Computed values

Calculations on hafnium atom replacing tungsten next to a missing sulfur atom in a free-standing 2H-WS2 monolayer with rev-vdW-DF2 (remark: not checked against measurements) yield a binding energy of the complex (energy released on pairing) for neutral defects of 0.08 eV.
With HSE06, we obtain for tantalum atom replacing tungsten next to a missing selenium atom in a free-standing 2H-WSe2 monolayer (remark: not checked against measurements) a binding energy of the complex (energy released on pairing) for neutral defects of 0.11 eV.
Calculations on O on S's site beside a vacancy of S across the layer in free-standing monolayer 2H-MoS2 with r2SCAN+rVV10 (remark: not checked against measurements) yield a binding energy of the complex (energy released on pairing) for neutral defects of 0.08 eV.
Calculations on C on B's site beside C on N's site in free-standing monolayer h-BN with HSE06 (remark: not checked against measurements) yield a binding energy of the complex (energy released on pairing) for neutral defects of 4.08 eV.
Calculations on chromium atom replacing molybdenum next to a missing selenium atom in a free-standing 2H-MoSe2 monolayer with rev-vdW-DF2 (remark: not checked against measurements) yield a binding energy of the complex (energy released on pairing) for neutral defects of -0.21 eV.
Calculations on Ni on Al's site paired with one Al vacancy in Al3Ni2 (#164) with RPBE (remark: not checked against measurements; its lowest form is Ni vacancy plus 2 × Ni on Al's site) yield a binding energy of the complex (energy released on pairing) for Ni vacancy and 2 × Ni on Al's site of 0.65 eV.
With r2SCAN+rVV10, we obtain for free-standing 2H-MoTe2 monolayer with Mo replacing one Te atom and a neighbouring Te atom missing from the same plane (remark: the same atoms are lower as another defect; not checked against measurements) a binding energy of the complex (energy released on pairing) for neutral defects of 0.52 eV.
Calculations on interstitial Al (Al_i) in AlLi (#227) with r2SCAN (remark: not checked against measurements; its lowest form is Al on Li's site plus Li interstitial) yield a binding energy of the complex (energy released on pairing) for Al on Li's site and Li interstitial of 0.17 eV.